DFT results

According to r²SCAN on HSE06 geometries, the carbon–carbon complex (C_O–C_O) in monoclinic ZrO2 (charge -1, spin 1/2, on the O site with 4 Zr at a mean 2.21 Å and the O site with 3 Zr at a mean 2.09 Å, about C1 symmetry, nucleus: O with 3 Zr at 2.06 to 2.13 Å, 4.9 Å from the atom with the most spin) (remark: this charge is never the stable one; in a test radical the isotropic part was over 25% off the all-electron value) has a ¹⁷O A_iso of -6.49 MHz and an anisotropic ¹⁷O hyperfine coupling constant b (A∥ = a + 2b) of -0.85 MHz. According to PBEsol on HSE06 geometries, antimony incorporated on the lanthanum sublattice (Sb_La) in hexagonal La2O3 (charge -1, spin 1/2, about Cs symmetry, nucleus: O with 1 Sb at 2.16 Å and 3 La at 2.34 to 2.48 Å, 2.16 Å from the atom with the most spin, mean of 2 alike) (remark: this charge is never the stable one) has a ¹⁷O A_iso of -19.9 MHz, an anisotropic ¹⁷O hyperfine coupling constant b (A∥ = a + 2b) of -11.4 MHz, an electric quadrupole interaction constant eQV_zz/h of O-17 of -2.39 MHz and a local spin population from Voronoi analysis of 0.089 electrons. According to r²SCAN on HSE06 geometries, the scandium–gallium complex (Sc_Mg–Ga_Mg) in MgO (charge +1, spin 1/2, about C2v symmetry, nucleus: O with 4 Mg at 2.02 to 2.14 Å and 1 Sc at 2.10 Å, 2.36 Å from the atom with the most spin, mean of 2 alike) (remark: this charge is never the stable one; in a test radical the isotropic part was over 25% off the all-electron value) has a ¹⁷O A_iso of -126 MHz and an anisotropic ¹⁷O hyperfine coupling constant b (A∥ = a + 2b) of -13.3 MHz. At the HSE06 level, Si on Hf's site next to a vacancy of O in HfO2 (Pca21) (charge -3, spin 1/2, on the O site with 3 Hf at a mean 2.10 Å, about C1 symmetry, nucleus: O with 3 Hf at 2.04 to 2.10 Å, 2.89 Å from the atom with the most spin) (remark: the electron may be partly the host's own) shows a ¹⁷O A_iso of -7.05 MHz, an anisotropic ¹⁷O hyperfine coupling constant b (A∥ = a + 2b) of -3.85 MHz, an electric quadrupole interaction constant eQV_zz/h of O-17 of 1.94 MHz, a η_EFG of 0.39, a local spin population from Voronoi analysis of 0.037 electrons and a site-projected net spin of s character (PAW sphere) of 0.001 electrons. At the r²SCAN on HSE06 geometries level, the yttrium–tantalum complex (Y_Zr–Ta_Hf) in HfZrO4 (Pc) (polar orthorhombic phase, Hf and Zr in alternate (001) planes, charge -1, spin 1/2, about C1 symmetry, nucleus: O with 1 Ta at 2.04 Å, 1 Zr at 2.14 Å and 1 Hf at 2.16 Å, 2.04 Å from the atom with the most spin) (remark: in a test radical the isotropic part was over 25% off the all-electron value) shows a ¹⁷O A_iso of -0.18 MHz and an anisotropic ¹⁷O hyperfine coupling constant b (A∥ = a + 2b) of -3.20 MHz. According to PBEsol on HSE06 geometries, the vacancy–silicon complex (V_Hf–Si_Hf) in zircon-type HfSiO4 (charge -1, spin 1/2, about C1 symmetry, nucleus: O with 1 Si at 1.70 Å and 1 Hf at 2.36 Å, with the most spin) has a ¹⁷O A_iso of -17.6 MHz, an anisotropic ¹⁷O hyperfine coupling constant b (A∥ = a + 2b) of -87.8 MHz, an electric quadrupole interaction constant eQV_zz/h of O-17 of -8.94 MHz and a local spin population from Voronoi analysis of 0.603 electrons. According to PBEsol on HSE06 geometries, Cl on O's site next to Ge on Al's site in α-Al2O3 (R-3c) (charge +1, spin 1/2, about C1 symmetry, nucleus: O with 3 Al at 1.83 to 1.97 Å and 1 Ge at 2.01 Å, 2.01 Å from the atom with the most spin) (remark: this charge is never the stable one) has a ¹⁷O A_iso of -114 MHz, an anisotropic ¹⁷O hyperfine coupling constant b (A∥ = a + 2b) of -20.5 MHz, an electric quadrupole interaction constant eQV_zz/h of O-17 of 2.42 MHz and a local spin population from Voronoi analysis of 0.128 electrons. At the r²SCAN on HSE06 geometries level, the yttrium–nitrogen complex (Y_Ge–N_O) in α-quartz GeO2 (charge 0, spin 1, about C1 symmetry, nucleus: O with 2 Ge at 1.73 to 1.74 Å, 2.78 Å from the atom with the most spin) (remark: in a test radical the isotropic part was over 25% off the all-electron value) shows a ¹⁷O A_iso of -4.92 MHz and an anisotropic ¹⁷O hyperfine coupling constant b (A∥ = a + 2b) of -1.48 MHz. At the HSE06 level, palladium incorporated on the zinc sublattice (Pd_Zn) in ZnO (charge +1, spin 3/2, about C3v symmetry, nucleus: O with 3 Zn at 2.01 Å and 1 Pd at 2.06 Å, 2.06 Å from the atom with the most spin) shows a ¹⁷O A_iso of -24.3 MHz, an anisotropic ¹⁷O hyperfine coupling constant b (A∥ = a + 2b) of -11.6 MHz, an electric quadrupole interaction constant eQV_zz/h of O-17 of -3.62 MHz, a η_EFG of 0.00, a local spin population from Voronoi analysis of 0.282 electrons and a site-projected net spin of s character (PAW sphere) of 0.010 electrons. At the HSE06 level, the fluorine–calcium complex (F_O–Ca_Y) in bixbyite Y2O3 (charge +1, spin 1/2, on the Y site with 6 O at a mean 2.28 Å, about C1 symmetry, nucleus: O with 4 Y at 2.24 to 2.34 Å, 2.84 Å from the atom with the most spin) shows a ¹⁷O A_iso of -8.47 MHz, an anisotropic ¹⁷O hyperfine coupling constant b (A∥ = a + 2b) of -12.1 MHz, a local spin population from Voronoi analysis of 0.070 electrons, a site-projected net spin of s character (PAW sphere) of 0.002 electrons and a p-orbital spin population in the atom's PAW sphere of 0.064 electrons. According to DD-PBE0 on HSE06 geometries, the gallium–aluminum complex (Ga_Ti–Al_Ti) in rutile TiO2 (charge -1, spin 1/2, about C1 symmetry, nucleus: O with 1 Al at 1.96 Å, 1 Ga at 2.06 Å and 1 Ti at 2.19 Å, with the most spin) (remark: this charge is never the stable one) has a ¹⁷O A_iso of -42.9 MHz, an anisotropic ¹⁷O hyperfine coupling constant b (A∥ = a + 2b) of -123 MHz, an electric quadrupole interaction constant eQV_zz/h of O-17 of -12.7 MHz and a local spin population from Voronoi analysis of 0.823 electrons. According to PBEsol on HSE06 geometries, the magnesium–iron complex (Mg_Ga–Fe_Ga) in beta-Ga2O3 (C2/m) (charge +1, spin 3/2, on the Ga site with 6 O at a mean 2.00 Å and the Ga site with 6 O at a mean 2.00 Å, about C1 symmetry, nucleus: O with 1 Fe at 1.91 Å, 2 Ga at 1.91 to 2.07 Å and 1 Mg at 2.20 Å, 1.91 Å from the atom with the most spin) (remark: the ground state is unsure) has a ¹⁷O A_iso of -1.75 MHz, an anisotropic ¹⁷O hyperfine coupling constant b (A∥ = a + 2b) of 2.92 MHz, an electric quadrupole interaction constant eQV_zz/h of O-17 of -4.99 MHz and a local spin population from Voronoi analysis of 0.046 electrons. According to HSE06, the zinc–tantalum complex (Zn_Sn–Ta_Sn) in rutile SnO2 (P42/mnm) (charge +1, spin 1, about C1 symmetry, nucleus: O with 2 Sn at 2.19 to 2.21 Å and 1 Zn at 2.22 Å, 2.88 Å from the atom with the most spin) has a ¹⁷O A_iso of -25.3 MHz, an anisotropic ¹⁷O hyperfine coupling constant b (A∥ = a + 2b) of -66.7 MHz, an electric quadrupole interaction constant eQV_zz/h of O-17 of -13.7 MHz, a η_EFG of 0.06, a local spin population from Voronoi analysis of 0.930 electrons and a site-projected net spin of s character (PAW sphere) of 0.013 electrons. According to PBEsol on HSE06 geometries, phosphorus incorporated on the silicon sublattice (P_Si) in ZrSiO4 (I41/amd) (charge -2, spin 1/2, about C1 symmetry, nucleus: O with 2 Zr at 1.92 to 2.02 Å, 2.67 Å from the atom with the most spin) (remark: this charge is never the stable one) has a ¹⁷O A_iso of -23.4 MHz, an anisotropic ¹⁷O hyperfine coupling constant b (A∥ = a + 2b) of -2.19 MHz, an electric quadrupole interaction constant eQV_zz/h of O-17 of 1.14 MHz and a local spin population from Voronoi analysis of 0.027 electrons.